* a-SiO$_{2}$ (4.1 OH/nm²), reaction O-[C6H15Si]* + MoCl5 → O-MoCl4* + [C6H15Si]Cl at a full inhibitor layer of butyl(dimethylamino)dimethylsilane (bound by SiMe2(nBu)(NMe2) + H* → SiC6H15* + C2H7N; 2.1 per nm²), 1.45 nm² periodic slab, gas held at 10 Pa: transition-state theory on optB88-vdW//r²SCAN+rVV10 (remark: not checked against measurements; an unconfirmed saddle; one patch of a glass that a learned potential made; the separated products may be too high; the slab has a lower form; with estimated vibrations) log10 of the net rate per site in s⁻¹ at 250 °C, ignoring competing reactions -15.5, log10 of the net rate per site in s⁻¹ at 400 °C, ignoring competing reactions -12.2, log10 of the net rate per site in s⁻¹ at 550 °C, ignoring competing reactions -10.0
* near-interface regular Hf–O bond, a-HfO$_{2}$ on a-InGaZn$_{4}$O$_{7}$, 0.9 Å into the amorphous HfO2 from interface 1, total charge 0, reaction: Hf-O + H2 → Hf-H + H-O: HSE06 (remark: one path at one site in one model; an end point may not be fully relaxed; the path dips below its start; not checked against measurements) relative energy of the initial state (zero: separated neutral site and H$_{2}$ gas molecule) 1.67 eV
* As-terminated In$_{0.5}$Ga$_{0.5}$As(001)/Al$_{2}$O$_{3}$ heterostructure, Al atom (bonded to 3 O at 1.81 to 1.85 Å and 1 As at 2.43 Å; 1.1 Å into the amorphous Al2O3 from the interface) in a stack: PBEsol ΔSCF on HSE06 geometries (remark: atoms' shifts narrowly missed their lab check; one small model of the interface; the alloy is an ordered stand-in; the frozen core made Al's shifts 12% off in test molecules) Al 2p binding energy shift relative to the average inside the amorphous Al$_{2}$O$_{3}$ -1.10 eV, Al 2p BE shift due to initial-state effects, relative to the average BE inside the a-Al$_{2}$O$_{3}$ layer -0.31 eV, core-hole screening contribution to the Al 2p shift with respect to the average line in the interior of the amorphous Al$_{2}$O$_{3}$ -0.79 eV
* an extra Cu atom in amorphous LaAlO3, Fermi level at mid-gap: HSE06 on r²SCAN geometries (remark: not checked against measurements; a learned potential made the glass) equilibrium charge state 1 e
* clean Mo(110) surface, reaction MoCl5 → MoCl4* + Cl* at a full inhibitor layer of 3-hexyne (bound by hexyne → C6H9* + ½ H2; 3.3 per nm²), less one molecule per cell,, 1.54 nm² periodic slab, gas held at 10 Pa: transition-state theory on r²SCAN+rVV10 (remark: not checked against measurements; an unconfirmed saddle; other bonds change too; with estimated vibrations) lg(k$_{rev}$/s⁻¹), T = 400 °C 6.6
* NH$_{2}$O⁻ attack on cluster-modeled low-k organosilicate (Si(OSiH$_{3}$)$_{2}$(CH$_{3}$)-OSiH$_{3}$) in water with Si-O bond rupture, 3 extra explicit H2O, [etchant] = 1 M, associative pathway: B3LYP-D4/C-PCM (remark: this method missed its lab check) Gibbs free energy at 25 °C of the upper point relative to the lower point (points taken from the ωB97M-V barrier) 56.4 kJ/mol
* tetragonal (P4mm) KNbO$_{3}$(001) sandwiched between short-circuited Rh(001) electrodes, 17 cation planes thick, ending in KO, fcc Rh strained to fit the film, abrupt single-domain model: TASK on r²SCAN+rVV10 geometries (remark: the same calculation in r2SCAN+rVV10 missed its lab check; a band edge is near the Fermi level in r2SCAN+rVV10, so carriers may spill into the film; includes any change in the interface's bonding) change in electron barrier height on polarisation reversal (pointing away from the electrode minus towards it) 0.70 eV
* AlN(10-10), with one NH2 on each top Al and one H on each top N, after adsorbing 2.2 HF per nm², removal of one surface atom as NH3(g), in-plane supercell area: 0.93 nm2: rev-vdW-DF2//r²SCAN+rVV10 (remark: not checked against measurements; an upper bound) E$_{removal}$ (easiest site found, any ligands from the surface) 2.54 eV
* the reaction 3 Rh(acac)(CO)2(g) + 4 SiH3CH3(g) → Rh3Si4(s) + 3 CH3CCH(g) + 3 CH2CO(g) + 9 CO(g) + 12 H2(g) + CH3(g), acac: acetylacetonate: CCSD(T) with measured sublimation enthalpies and rev-vdW-DF2's formation energy of the solid reaction enthalpy ΔH at T = 298 K 11.78 eV
* a-HfO$_{2}$ (6.7 OH/nm²), reaction O-H* + Hf(NMe2)4 → O-Hf(NMe2)3* + HNMe2 (Hf(NMe2)4 = tetrakis(dimethylamido)hafnium) at a full inhibitor layer of iodoethane (bound by EtI → C2H5* + I*; 1.7 per nm²), less one molecule per cell,, 1.19 nm² periodic slab model: r²SCAN+rVV10 (remark: one patch of a glass that a learned potential made; other bonds change too) r‡(H–N) for the reacting atoms 1.59 Å, r‡(Hf–O) for the reacting atoms 2.36 Å, r‡(O–H) for the reacting atoms 1.05 Å, r‡(Hf–N) for the reacting atoms 2.17 Å
* diamond-cubic Ge in Fd-3m, Ru on Ge's site, neutral, 1e20 defects/cm³: PBEsol (partly with r²SCAN force constants) + T-matrix and Boltzmann transport (remark: the same calculation in r2SCAN missed its lab check; from a small supercell, whose images affect the defect strongly; the host's gap nearly or wholly closes in this functional; sensitive to a small gap between the defect's levels) ⟨τ$_{ph}$-def⁻¹⟩ at 0.5 THz (mass difference only) 0.0022 ns⁻¹, ⟨τ$_{ph}$-def⁻¹⟩ at 1 THz (mass difference only) 0.045 ns⁻¹, ⟨τ$_{ph}$-def⁻¹⟩ at 1.5 THz (mass difference only) 0.51 ns⁻¹, ⟨τ$_{ph}$-def⁻¹⟩ at 2 THz (mass difference only) 4.2 ns⁻¹, ⟨τ$_{ph}$-def⁻¹⟩ at 3 THz (mass difference only) 3.6 ns⁻¹, ⟨τ$_{ph}$-def⁻¹⟩ at 4 THz (mass difference only) 1.2 ns⁻¹
* amorphous InGaZnO4 of low density (5.24 g/cm³), O atom (bonded to 3 In and 1 Ga; 2.83 Å from the defect) at interstitial H (charge +1; as a hydroxyl; nearest metals Zn at 2.5 Å, Zn at 2.5 Å, In at 2.8 Å, In at 2.8 Å and Ga at 2.9 Å): r²SCAN (remark: such values missed their lab check; a learned potential made the glass; includes a lasting rearrangement of the glass) C_Q(¹⁷O) -1.46 MHz, η$_{Q}$ 0.24
* gas-phase electron-impact dissociative ionization SnH$_{2}$I + e⁻ → SnH$_{2}$⁺ (weakly bound complex) + I + 2e⁻: ωB97M-V//ωB97X-D3(BJ) (remark: not checked against measurements) thermochemical threshold at 0 K 9.36 eV
* H* on Si-terminated PtSi(011) (lattice axes b < a < c): optB88-vdW//rev-vdW-DF2 (remark: the same calculation in rev-vdW-DF2 missed its lab check) H$_{2}$(g)-referenced formation energy -0.64 eV
* clean (10-10)-oriented GaN surface, Cl atom (in BCl2; bonded to B; one of 2 alike) of reacted BCl3 (split into BCl2 (on N) and Cl (on Ga)), adsorbed at an areal density of 1.01/nm²: PBEsol ΔSCF on r²SCAN+rVV10 geometries (remark: not checked against measurements; other products may be lower) Cl 2p3/2 CLS vs. B-bonded Cl in gas-phase BCl$_{3}$ -1.23 eV
* InGaZnO4 (R3m) with Si on 11.1% of the In sites (1.4×10²¹ cm⁻³), crystal with Ga and Zn in separate layers, periodic array of neutral dopants, at the undoped r2SCAN lattice, no spin-orbit coupling: HSE06 on r²SCAN geometries (remark: this method missed its lab check) computed bandgap shift upon doping, measured between the host-like band edges -0.277 eV
* bare RuAl(110), W atom (in Cl4W; bonded to 4 Cl, and to 2 Ru and 2 Al of the surface) of reacted WCl6 (split into Cl4W (on Al and Ru) and 2 × Cl (on Al and Ru)), coverage 1.00 per nm²: r²SCAN ΔSCF on r²SCAN+rVV10 geometries (remark: not checked against measurements; other products may be lower; less sure for a transition metal in a compound) work-function-corrected W 4f7/2 binding energy shift vs. W with 6 bonded Cl neighbours in WCl$_{6}$ vapour (Φ of the adsorbate-free surface added) -5.82 eV, tungsten 4f7/2 chemical shift (initial-state part, relative to tungsten bonded to 6 Cl in WCl$_{6}$ vapour, after adding the work function of the surface without adsorbates) -2.83 eV, W 4f7/2 binding-energy shift due to final-state effects, relative to tungsten bonded to 6 chlorine atoms in gaseous WCl$_{6}$, after adding the work function of the surface without adsorbates -2.99 eV
* Cu in Fm-3m, free-standing 0.88 nm thick (110) film, 7 atomic layers: RPBE on rescaled r²SCAN geometries electronic density of states at the Fermi energy, N(E$_{F}$) 0.313 states/(eV atom)
* the gas-phase dissociative ionization e⁻ + W(PF3) → W⁺ + PF3 + 2 e⁻: ωB97M-V//ωB97X-D3(BJ) (remark: not checked against measurements; a ground state's spin is unsure) thermochemical threshold at 0 K 8.36 eV
* gaseous c-C5F8⁻, doublet, anion of: octafluorocyclopentene: ωB97X-D3(BJ) lowest net atomic charge on F from Hirshfeld population analysis -0.14 e, highest Hirshfeld charge on any F atom -0.09 e, lowest net atomic charge on C from Hirshfeld population analysis -0.14 e, highest Hirshfeld charge on any C atom 0.09 e, lowest Hirshfeld spin population on a single F atom 0.00, maximum Hirshfeld spin population on a single F atom 0.07
* cubic PtAl$_{2}$ (platinum dialuminide) in Fm-3m, interstitial O (O$_\text{i}$), at 1 bar O$_{2}$, assuming no compound formation: r²SCAN (remark: not checked against measurements; a lower, broken-up form of the interstitial isn't counted; beyond the dilute limit, so only a formal value) log10 of the oxygen solubility (atoms per host atom) at 100 °C 19.2, log10 of the oxygen solubility (atoms per host atom) at 400 °C 9.1, log10 of the oxygen solubility (atoms per host atom) at 800 °C 4.4
* cubic Ta (tantalum) in Im-3m, freestanding 1.15-nm-thick (111)-oriented thin film, thickness of 12 atomic planes: PBEsol on rescaled r²SCAN geometries (remark: not checked against measurements) energy per atom relative to the bulk crystal at 0 K 0.580 eV atom⁻¹, effective surface energy γ$_{eff}$ at 0 K (excess energy per nominal area) 2.99 J m⁻²
* zinc-blende ZnSe, interstitial Cr (Cr$_\text{i}$): r²SCAN Bader charge of the Cr atom in charge state +2 1.09 e, Bader charge of the Cr atom in charge state +1 0.79 e
* Si(001)-(2×1) with all other surface sites capped by Br, reaction SiH2Cl2(g) → SiH2Cl* + Cl* (dissociative adsorption) at the two atoms of one dimer (bare Si and bare Si), 2.36 nm² simulation cell: transition-state theory on rev-vdW-DF2//r²SCAN+rVV10 (remark: r2SCAN+rVV10 missed its lab check on barriers) lg(k/s⁻¹), adsorbed state → TS, at 800 °C 11.7, lg(k/s⁻¹), adsorbed state → TS, at 1000 °C 11.8